Computed values

Ga$_2$O$_3$ in the amorphous phase, O atom (bonded to 3 Ga; 2.66 Å from the defect) at an O vacancy holding one H (charge -1; as H on metal; the missing O was bonded to 3 Ga; nearest metals Ga at 1.9 Å, Ga at 2.0 Å, Ga at 2.2 Å, Ga at 3.0 Å and Ga at 3.2 Å)
functional: r²SCAN
remark: not checked against measurements; a learned potential made the glass; metals trap two of the electrons; without the cell's charged background, about 0.2 eV higher per unit of positive charge; with the core hole its sign may differ
initial-state O 1s core-level binding energy shift relative to the O average in the defect-free film: -0.01 eV
O 1s binding energy shift in the initial-state approximation, relative to the same atom without the defect: 0.03 eV

gaseous TaCl3, name: tantalum trichloride
functional: binary-encounter-Bethe (BEB) theory on G0W0 levels//ωB97X-D3(BJ)
remark: not checked against measurements; a ground state's spin is unsure; spin-contaminated
maximum total electron-impact ionization cross section: 15.2 Å²
electron kinetic energy at the ionisation cross-section peak (E$_{peak}$): 66 eV

surface reaction BH$_3$(ads) + Br(ads) → BH$_2$(ads) + HBr(ads) on W(110)
functional: harmonic transition-state theory on rev-vdW-DF2
remark: this method missed its lab check on barriers; a lower path, on which other bonds change too, may exist
log10(k$_f$/s⁻¹) at 200 °C, per site at unit coverages: -14.3
log10(k$_f$/s⁻¹) at 300 °C, per site at unit coverages: -9.3
log10(k$_f$/s⁻¹) at 400 °C, per site at unit coverages: -5.8
log10 of the reverse rate constant in s⁻¹ at 300 °C, per site at unit coverages: 8.2

otherwise bare InN(10$\bar{1}$0), reaction Ga(CH3)2* → GaCH3* + CH3* (decomposition of an adsorbed fragment; the group's CH3 moves to a surface In atom that is three or more bonds from its site, and its Ga atom bonds to a surface N atom that is two bonds from its site) at two bonded surface atoms (In-H and N-Ga(CH3)2), lateral cell area of 1.61 nm²
functional: r2SCAN+rVV10
remark: not checked against measurements
reaction energy: -0.05 eV
reaction energy to the product at the most stable site found: -0.55 eV

Sn on Nb's site in amorphous NbN, mean over sites
functional: r²SCAN
remark: not checked against measurements; a learned potential made the glass
substitution energy with bulk Sn and bulk Nb as reference states: 3.71 eV

H on one top-plane N site of the N-terminated ε-TaN(10$\bar{1}$1) surface, H in a side position in the vacancy, including vacancy formation
functional: rev-vdW-DF2
height of H relative to the top atomic plane of the clean surface: 0.26 Å
shift of H from its lattice site: 1.70 Å
nearest H–Ta separation: 1.96 Å
H Bader charge: -0.56 e
maximum displacement of the host atoms: 0.16 Å

3C-SiC, Si vacancy paired with a P-for-Si substitution, 3C polytype, charge 0, spin 3/2, about Cs symmetry, nucleus: Si with 4 C at 1.83 to 1.92 Å, 4.91 Å from the atom with the most spin, mean of 2 alike
functional: HSE
remark: the isotropic part lacks core polarization
²⁹Si HFC A$_{xx}$ (principal value of smallest magnitude): 9.73 MHz
²⁹Si principal hyperfine coupling constant (intermediate in magnitude): 10.1 MHz
²⁹Si A-tensor eigenvalue of greatest magnitude: 10.5 MHz

amorphous Ga-Zn-O with Ga:Zn = 1:1, Zn atom (with a share of the trapped electrons; neighbours O at 1.94 and 1.98 Å; nearest metal Zn at 2.58 Å; 2.56 Å from the defect) at an O vacancy holding one H (charge -1; as H on metal; the missing O was bonded to 1 Ga and 3 Zn; nearest metals Ga at 1.8 Å, Zn at 2.6 Å, Zn at 2.6 Å, Zn at 2.7 Å and Ga at 2.8 Å)
functional: r²SCAN
remark: such values missed their lab check; a learned potential made the glass; metals trap two of the electrons; includes a lasting rearrangement of the glass
zinc-67 quadrupolar coupling C_Q: 41.1 MHz
electric field gradient asymmetry parameter: 0.52

an O vacancy with added N near the interface of amorphous Al2O3 on ZnO(11-20), 0.5 Å into the ZnO from interface 1
functional: HSE
remark: one site in one model; this method missed its lab check
isotropic N-14 hyperfine coupling constant of the atom with the largest spin density, charge state 0: 20.0 MHz

gas-phase DEA of GaH$_2$(hmds) with loss of a neutral bis(trimethylsilyl)aminyl radical to give GaH$_2$⁻, hmds: bis(trimethylsilyl)amido
functional: ωB97M-V//ωB97X-D3(BJ)
remark: not checked against measurements
0 K thermochemical limit for the reaction: 2.92 eV

In-Ga-Zn oxide (amorphous, 1:3:6 metal atomic ratio), O atom (bonded to 1 Ga and 2 Zn; 3.24 Å from the defect) at an O vacancy (charge +2; the missing O was bonded to 4 Zn; nearest metals Zn at 2.4 Å, Zn at 2.8 Å, Zn at 3.0 Å, Zn at 3.1 Å and Ga at 3.6 Å)
functional: HSE06 on r2SCAN geometries
remark: such values missed their lab check; a learned potential made the glass; includes a lasting rearrangement of the glass
oxygen-17 quadrupolar coupling C_Q: 2.76 MHz

cubic ZnSe, Ge-for-Se substitution, dopant-favourable growth limit, (Δμ_Ge, Δμ_Se) = (0, -1.7) eV with respect to the elements
functional: r2SCAN with HSE06 band edges
remark: not checked against measurements
charge-state +3 formation energy (E$_F$ at the VB maximum): 1.26 eV

sapphire (Al$_2$O$_3$), Hf-for-Al substitution paired with a Ga-for-Al substitution, net charge -1 e
functional: r²SCAN
O Bader charge averaged over 3 atoms located 1.9 Å from the center of the defect: -1.54 e
O Bader charge averaged over 3 atoms located 2.7 Å from the center of the defect: -1.59 e
Al Bader charge averaged over 2 atoms located 2.9 Å from the center of the defect: 2.52 e
O Bader charge averaged over 3 atoms located 3.1 Å from the center of the defect: -1.61 e
Al Bader charge averaged over 3 atoms located 3.1 Å from the center of the defect: 2.52 e

In-Ga-Zn oxide (amorphous, 5:1:6 metal atomic ratio), Zn atom (bonded to 4 O; 3.15 Å from the defect) at an O vacancy holding one H (charge -1; as H on metal; the missing O was bonded to 2 In and 2 Zn; nearest metals Zn at 1.8 Å, In at 1.9 Å, In at 1.9 Å, Zn at 2.5 Å and Zn at 3.1 Å)
functional: r²SCAN
remark: such values missed their lab check; a learned potential made the glass; the structure isn't a minimum in HSE06; metals trap two of the electrons, and in HSE06 such forms are almost never as stable as charge +1
zinc-67 quadrupolar coupling C_Q: -16.5 MHz
electric field gradient asymmetry parameter: 0.36

reaction Zr(cyclo[CCHCHCHCH])CpCl2* → ZrCpCl2* + cyclo[CCHCHCHCH]* on Si-terminated ZrSi2(021) (axes c < a < b)
functional: r2SCAN+rVV10//rev-vdW-DF2
remark: this method puts whole depositions too far uphill
reaction energy at infinite separation of the adsorbed species: -0.45 eV

single layer of NbOI$_2$-structured NbOClI with Cl and I alternating on the bridging sites and the metal atoms paired across Cl, polar initial guess, then relaxed
functional: r2SCAN+rVV10
remark: not checked against measurements
calculated E$_{gap}$: 1.03 eV